## NF₃ on the Si(100)-(2×1):H surface, one H on every dimer atom, coverage 0.85 per nm², intact
r2SCAN+rVV10 results
remark: at best metastable, as a reacted form is lower in r2SCAN+rVV10
deformation energy of the surface: 0.00 eV
deformation energy of the adsorbate: 0.00 eV
interaction energy of the strained adsorbate and surface in the distortion/interaction analysis: -0.17 eV
nonlocal vdW term of the adsorption energy: -0.13 eV
ΔE_ZPE on adsorption: 0.01 eV
largest harmonic wavenumber of the adsorbed species: 1037 cm^-1

## OH adsorbed on aminated monoclinic HfO2(001), with 3.8 bridging NH2 and 3.8 bridging OH per nm², coverage 0.95 per nm², intact
r2SCAN+rVV10 results
remark: the surface is metastable, as it has a lower form
deformation energy of the surface: 0.77 eV
deformation energy of the adsorbate: 0.00 eV
interaction energy of the strained adsorbate and surface in the distortion/interaction analysis: -2.37 eV
nonlocal vdW term of the adsorption energy: -0.12 eV
ΔE_ZPE on adsorption: 0.14 eV
largest harmonic wavenumber of the adsorbed species: 3776 cm^-1

## MoF₆ adsorbed on the hydroxylated (110) surface of rutile SnO₂ carrying 4.7 terminal and 4.7 bridging OH per nm², coverage 0.78 per nm², intact
r2SCAN+rVV10 results
deformation energy of the surface: 0.97 eV
deformation energy of the adsorbate: 1.69 eV
interaction energy of the strained adsorbate and surface in the distortion/interaction analysis: -3.29 eV
nonlocal vdW term of the adsorption energy: -0.35 eV

## NH₃ adsorbate on β-phase Si₃N₄(0001) with 6.0 F and 6.0 NH per nm², coverage 0.67 per nm², intact
r2SCAN+rVV10 results
deformation energy of the surface: 0.05 eV
deformation energy of the adsorbate: 0.00 eV
interaction energy of the strained adsorbate and surface in the distortion/interaction analysis: -0.49 eV
nonlocal vdW term of the adsorption energy: -0.12 eV
ΔE_ZPE on adsorption: 0.06 eV
largest harmonic wavenumber of the adsorbed species: 3578 cm^-1

## RuCp2 adsorbed on α-cristobalite SiO2(101) with 4.9 Si-CH3 per nm², coverage 0.61 per nm², intact
r2SCAN+rVV10 results
deformation energy of the surface: 0.04 eV
deformation energy of the adsorbate: 0.00 eV
interaction energy of the strained adsorbate and surface in the distortion/interaction analysis: -0.60 eV
nonlocal vdW term of the adsorption energy: -0.41 eV

## Ga(acac)3 on the hydroxylated α-Al₂O₃(0001) surface with 15.3 bridging OH per square nanometre, coverage 0.73 per nm², intact
r2SCAN+rVV10 results
deformation energy of the surface: 0.10 eV
deformation energy of the adsorbate: 0.42 eV
interaction energy of the strained adsorbate and surface in the distortion/interaction analysis: -1.56 eV
nonlocal vdW term of the adsorption energy: -0.88 eV

## TiCl₄ on clean tetragonal SrTiO₃(001) with an outermost SrO layer, coverage 0.83 per nm², intact
r2SCAN+rVV10 results
remark: the real surface's reconstruction is left out; a bond of the surface opens
deformation energy of the surface: 1.70 eV
deformation energy of the adsorbate: 2.94 eV
interaction energy of the strained adsorbate and surface in the distortion/interaction analysis: -9.14 eV
nonlocal vdW term of the adsorption energy: -0.38 eV
ΔE_ZPE on adsorption: 0.03 eV
largest harmonic wavenumber of the adsorbed species: 866 cm^-1

## SiH₃Cl/TiN(100) adsorption system with a bare substrate, coverage 0.86 per nm², intact
r2SCAN+rVV10 results
remark: the program warned about an electronic state; at best metastable, as a reacted form is lower in r2SCAN+rVV10
deformation energy of the surface: 0.17 eV
deformation energy of the adsorbate: 1.08 eV
interaction energy of the strained adsorbate and surface in the distortion/interaction analysis: -2.11 eV
nonlocal vdW term of the adsorption energy: -0.27 eV
ΔE_ZPE on adsorption: 0.06 eV
largest harmonic wavenumber of the adsorbed species: 2132 cm^-1